Computed values

HfTi2Nb3 [P-1] by r2SCAN meta-GGA -> cell volume per atom 18.4 Å³ per atom
Y3Mg3PtCu2 [P-62m] by r2SCAN meta-GGA -> cell volume per atom 21.4 Å³ per atom
Hf3TaC4 (hafnium tantalum carbide) [Cmmm] by r2SCAN meta-GGA -> cell volume per atom 12.1 Å³ per atom
CeKSSe [R3m] by r2SCAN+rVV10 -> cell volume per atom 29.9 Å³ per atom
AcZn2VN4 (actinium zinc vanadium nitride) [I-42m] by r2SCAN meta-GGA -> cell volume per atom 13.2 Å³ per atom
Mg3AuGa3Ge2 (magnesium gold gallium germanide) [P-62m] by r2SCAN meta-GGA -> cell volume per atom 18.2 Å³ per atom
K3NaOsO6 (potassium sodium osmium oxide) [R-3c] by r2SCAN meta-GGA -> cell volume per atom 15.8 Å³ per atom
ordered Ba0.05Sr0.75Ca0.2 [P4/mmm] by r2SCAN meta-GGA -> cell volume per atom 54.6 Å³ per atom